Simulation summary

clean W(110) surface, surface W atom (bonded to 10 W, and to Cl of the adsorbate; 0.1 Å above the adsorbate-free surface's top heavy atom; one of 4 alike) beside intact adsorbed TaCl5, coverage 0.88 per nm²; r2SCAN on r2SCAN+rVV10 geometries (remark: partly dissociated, with a bond stretched by over 18%; at best metastable, as a reacted form is lower); Q_Bader of W (ground state) 0.14 e; Bader charge on core-ionised W, counting the hole's positive charge -0.42 e